indium gallium nitride (InGa2N3) [Cmc21, No. 36] by r2SCAN+rVV10, without spin-orbit coupling, averaged at 300 K, over all directions => mean hole mass 1.50 mₑ